{"formula": "SiO2(101) (α-cristobalite, 4.9 single silanols/nm²)", "case": "reaction O-ZnMe* + NH3 → O-Zn(NH2)* + CH4 (co-reactant's ligand exchange; following O-H* + ZnMe2 → O-ZnMe* + CH4; the grafted Zn is bonded to one O of the surface), 1.63 nm² cell", "xc": "r2SCAN+rVV10", "length of the new Zn-N bond in the product [Å]": 1.83, "length of the new H-O bond in the product [Å]": 0.97}